The (11-20) surface of CuInSn (R-3m) (4.5 Å film) was studied in HSE06, where its computed energy gap equals 0.00 eV.